Al₂Mg₂Po₅ in P3̄m1 by r2SCAN+rVV10 => distance to the next valence band 0.00 eV
BiCs₃Br₆ in P4₂/m by r2SCAN+rVV10 => distance to the next valence band 0.00 eV
BaCd2(PO4)2 in R-3 by DFT (r2SCAN) => distance to the next valence band 0.00 eV
C₁₄H₈N₆O₄Pb in P2₁2₁2 by r2SCAN+rVV10 => distance to the next valence band 0.00 eV